Computed values

We ran r2SCAN meta-GGA on MgBeS2 in P-4m2 and found that its hole mass (in the ab plane) is 0.85 m_e and its hole mass (along c) is 1.8 m_e. When triclinic C<sub>20</sub>H<sub>28</sub>Cu<sub>3</sub>N<sub>4</sub>O<sub>16</sub> in No. 2 is calculated with r2SCAN+rVV10, the hole mass (along [111]) is 1.4 m_e. When monoclinic Sb<sub>2</sub>F<sub>7</sub> in No. 11 is calculated with r2SCAN+rVV10, the hole mass (at 4° from a) is 1.4 m_e, the hole mass (along b) is 4.1 m_e and the hole mass (at 4° from the normal to the ab plane) is 4.6 m_e. We ran r2SCAN+U+rVV10 on monoclinic Fe<sub>2</sub>TlK<sub>3</sub>Cl<sub>9</sub> in No. 8 and found that its hole mass (at 22° from [101]) is 8.5 m_e, its hole mass (at 8° from [10−1]) is 24 m_e and its hole mass (along b) is 27 m_e.